DFT results

## C10H10F2CdN6O2 (space group P-1)
DFT-LDA results
remark: doubtful
electron effective mass: 3.33 mₑ

## LuZn2SbO6 (space group R3)
optB88-vdW results
electron effective mass: 0.26 mₑ